Computed values

## Rb$_{2}$CrH$_{5}$ (P4/mmm), $\mathrm{Cd_{Cr}}$ center, 1 in 4
MACE-MPA-0 (machine-learned potential) results
remark: not the ground state
substitutional energy: 0.81 eV

## CsKAgSb (P2$_{1}$/m), $\mathrm{Ag_{K}}^{0}$ center, 32-atom cell, from the pure elements
BEEF-vdW results
remark: doubtful: it includes the strain energy of another functional's geometry
formation energy: 1.19 eV